DFT results

TiV2O7 (space group Pa-3), Co on Ti's site by the study of a defect (r2SCAN, along one configuration coordinate) => FWHM of the defect emission band at room temperature 0.54 eV, defect Huang-Rhys factor S 3.7
Zn4SeS3 (space group R3m), S vacancy by the study of a defect in DD-RSH-CAM (with r2SCAN's lattice and size correction) => defect acceptor ionization energy EA − EV from DD-RSH-CAM 2.97 eV, deepest defect level from the nearest band edge (DD-RSH-CAM) 1.52 eV, donor ionization energy of the anion vacancy relative to the conduction band edge from DD-RSH-CAM 1.76 eV
Co7Si16As (space group Fm-3m), (111) surface, no spin by r²SCAN => specific surface energy 1.29 J m-2
Lu₂₄Cu₂₃ScO₇₂ (space group P1̄) by r2SCAN+U => volume 10.9 Å3/atom
MgP2 (space group Pna21) by HSEsol => magnetic moment 0.00 Bohr magnetons per atom
ordered MgTe₀.₈Se₀.₂ (space group P3m1), As-for-Se substitution (As_{Se}) by the study of a defect (r2SCAN+rVV10, against HSE06's band edges, with one trapped carrier's self-interaction removed) => E_f(defect) at EF = (EV + EC)/2 for the most favorable chemical potentials 0.52 eV
Na₂SnSi₃O₉ (space group P6₃/m) by HSE => magnetic moment 0.00 Bohr magnetons per atom
Pb₆InTe₈ (space group R3̄) by r2SCAN+rVV10 => volume 35.8 Å3/atom